DFT results

Task: estimate the optB88-vdW result for Br2 Pb2 Te1 [R$\bar{3}$m].
Answer: hole effective mass (harmonic mean over directions) 0.699 m_0, Hill-averaged shear modulus G$_H$ 11.32 GPa, Hill-averaged Young's modulus 29.11 GPa, elastic constant C$_{11}$ 44.68 GPa and elastic constant C$_{12}$ 14.04 GPa

Task: estimate the r²SCAN result for Al1 Ga2 N4 Sc1 [P2/m] (remark: doubtful).
Answer: hole effective mass (harmonic mean over directions) 0.601 m_0